DFT results

Within r2SCAN+D4, triclinic C6H5FN2 (P-1) is found to have a theoretical minimum vertical band gap of 3.853 eV.
rhombohedral Ni2Co2Fe (R3m) (-0.75% biaxial strain in the (0001) plane) was studied in MEAM (force field), where its energy relative to the unstrained structure equals 1.448 meV atom⁻¹ and its average in-plane stress (tensile positive) equals -2.821 GPa.
Within r2SCAN+rVV10, trigonal ordered SnS1.5Te0.5 (P3m1) is found to have an enthalpy of formation of -0.4 eV per atom.
orthorhombic ZnAu2SiSe4 (Pmn21) (-3% uniaxial strain along [001]) was studied in PBEsol, where its theoretical minimum vertical band gap equals 0.779 eV.
Within SG4, hexagonal Ga2Ir3Sr (P6/mmm) (+3.38% shear strain between [1-100] and [11-20]) is found to have an energy relative to the unstrained structure of 5.257 meV atom⁻¹ and a shearing stress (τ) of 2.815 GPa.
Within r2SCAN, rhombohedral ordered Sn0.6Si0.4 (R-3m) (+2% biaxial strain in the (0001) plane) is found to have a lattice constant a of 4.414 Å, a c of 52.68 Å, a theoretical density of 4.622 g cm⁻³, a mean distance to the closest neighbouring atom of 2.578 Å, a shortest Si–neighbor distance in the first coordination shell of 2.352 Å and a maximum distance from Si to its first-shell neighbors of 2.674 Å.
triclinic C5H4N2O3S2 (P-1) was studied in HSE06+D3(BJ), where its electron band mass equals 2.49 m₀.
cubic InCr3 (Pm-3n) was studied in PBEsol, where its wavenumber of the lowest-lying optical phonon at the Brillouin zone centre (negative if imaginary) equals 74.41 cm-1.